Simulation summary

r2SCAN with HSE06 band edges predicts that a NbH₂/Si(110) stack (remark: this method failed its lab check) has a φBn of 0.34 eV and a φBp of 0.78 eV.